Task: estimate the r2SCAN+rVV10 result for ZnCr2O2Cl4 (space group C2/m, monoclinic).
Answer: shear modulus 21 GPa and modulus of elasticity in tension 52 GPa

Task: estimate the r²SCAN result for GdWB2 (gadolinium tungsten boride) (space group C2/m, monoclinic).
Answer: formation energy per atom -0.32 eV/atom

Q: What does r²SCAN give for LiFe2F6 (lithium iron fluoride) (space group P42/mnm, tetragonal)?
A: The density is 3.92 g/cm3, the energy above the convex hull of competing phases is -24 meV per atom and the crystal binding energy relative to isolated atoms is 4.51 eV/atom.

When MnO2 (phase not stated) is measured, the cohesive energy is 1299.1 kJ/mol, or 4.4881 eV per atom (298.15 K, atomisation enthalpy at 298 K). When MnO2 (pyrolusite, P42/mnm) is measured, the density is 5.026 g/cm³ (specific gravity).
Q: What does r2SCAN+rVV10 give for MnO2 (manganese oxide) (space group R-3m, rhombohedral)?
A: The density is 4.64 g/cm3, the energy above the convex hull of competing phases is 89 meV per atom and the crystal binding energy relative to isolated atoms is 5.04 eV/atom.